SnZn4Cu5 in P4/mmm by GGA-PBEsol => density of states within about 0.2 eV of the Fermi level 0.271 states/eV per atom
CoMnB2 in Pmc21, P = 6 GPa by r2SCAN meta-GGA => density of states within about 0.2 eV of the Fermi level 0.387 states/eV per atom, spin polarisation near the Fermi level -52.48 %, largest spin moment on one atom 2.178 μB, orbital moment of the most magnetic element 0.013 μB
VCrGaC in P63mc by OFR2 => density of states within about 0.2 eV of the Fermi level 0.727 states/eV per atom
Ga4AgPd3Ca2 in P-4m2, +1% biaxial strain parallel to (001) by LAK => density of states within about 0.2 eV of the Fermi level 0.536 states/eV per atom
Pt4Hf3 in I4/mmm by r2SCAN meta-GGA => density of states within about 0.2 eV of the Fermi level 0.554 states/eV per atom
CuRhW2Nb4 in R-3m by HISS => density of states within about 0.2 eV of the Fermi level 0.439 states/eV per atom
InSn4AuSb4 in P2, P = 6 GPa by r2SCAN meta-GGA => density of states within about 0.2 eV of the Fermi level 0.452 states/eV per atom
Mo2TiSe6 in P3m1 by v2-sregTM => density of states within about 0.2 eV of the Fermi level 0.166 states/eV per atom